First-principles data

diantimony trisulfide (C2/m, monoclinic) by r2SCAN+rVV10 shifted to the HSE06 gap → n(0) 3.20, optical permittivity ε_opt 10.2, refractive index at 589 nm 3.79, double refraction at long wavelengths 0.597, 589 nm birefringence 0.960, threshold energy for direct absorption of 1 per micrometer 1.82 eV [experimental value: Sb2S3 (Pnma): electronic permittivity = 9.5 (along c, 320 K, infrared reflectance); Sb2S3 (amorphous): refractive index = 2.943 (at 800 nm, ellipsometry); Sb2S3 (stibnite, Pnma): size of the birefringence = 0.75 (single crystal, at 589 nm, difference of two measured principal indices)]